{"formula": "iron substituting for indium together with added hydrogen near the amorphous HfO2/amorphous In2O3 interface", "case": "3.0 Å into the amorphous In2O3 from interface 1", "xc": "r2SCAN", "remark": "one site in one model; shallow levels aren't counted; includes a wider rearrangement of the stack; a more oxidized form may be more stable", "thermodynamically stable charge state with EF at the valence band maximum of amorphous In2O3 [e]": 4, "thermodynamically stable charge state for EF at the a-In2O3 CBM [e]": 2}